First-principles data

CaYSe2 (R-3m, rhombohedral), +1.5% biaxial strain parallel to (0001) / PET-MAD-S 1.6 (machine-learned potential) / energy relative to the unstrained cell: 3.249 meV/atom / mean in-plane stress, positive in tension: 1.395 GPa
Ni3In (P6_3/mmc, hexagonal), -0.8% uniaxial deformation along [0001] / HSE (remark: doubtful) / energy relative to the unstrained cell: 0.344 meV/atom / uniaxial stress, positive in tension: -1.349 GPa
Ga4Al4Sb5As3 (P3m1), -2.25% biaxial strain in the (11-20) plane / GGA-PBEsol / energy relative to the unstrained cell: 10.16 meV/atom / mean in-plane stress, positive in tension: -2.707 GPa
laitakarite (Bi4Se3), -2.4% uniaxial deformation along [0001] / r²SCAN+D3(BJ) / energy relative to the unstrained cell: 1.487 meV/atom / uniaxial stress, positive in tension: -0.657 GPa
Au3In2 (P-3m1, trigonal), +1.6% biaxial strain parallel to (10-10) / MACE-MPA-0 (machine-learned potential) / energy relative to the unstrained cell: 0.534 meV/atom / mean in-plane stress, positive in tension: 0.297 GPa
ordered BaZn3.5Cd0.5 (P-4m2, tetragonal), +1% uniaxial deformation along [110] / SevenNet-0 (machine-learned potential) / energy relative to the unstrained cell: 0.118 meV/atom / uniaxial stress, positive in tension: 0.167 GPa
3R-moly disulfide (R3m, rhombohedral), applied [11-20]–[0001] shear of +2.25% / r²SCAN+rVV10 / energy relative to the unstrained cell: 0.464 meV/atom / shear stress: 0.355 GPa
C2N4O4Te3 (C2/c, monoclinic), +2.4% [010] uniaxial strain, lateral dimensions fixed / rVV10 / energy relative to the unstrained cell: 1.774 meV/atom / uniaxial stress, positive in tension: 1.319 GPa
Pt4Ag3Sn (I4/mmm), -1.2% biaxial strain in the (110) plane / SG4 / energy relative to the unstrained cell: 3.845 meV/atom / mean in-plane stress, positive in tension: -3.215 GPa
PbCdSnTe3 (P3m1), +3.6% biaxial strain in the (0001) plane, other dimensions held / GGA-PBEsol / energy relative to the unstrained cell: 24.34 meV/atom / mean in-plane stress, positive in tension: 3.291 GPa
LiCa2AgCl6 (R3), +2% biaxial strain in the (0001) plane, other dimensions held / GGA-PBEsol / energy relative to the unstrained cell: 2.977 meV/atom / mean in-plane stress, positive in tension: 1.424 GPa
CoNiAgCu (Pmm2), +1% uniaxial strain along [001], other dimensions held / MACE-MPA-0 (machine-learned potential) / energy relative to the unstrained cell: 0.849 meV/atom / uniaxial stress, positive in tension: 2.020 GPa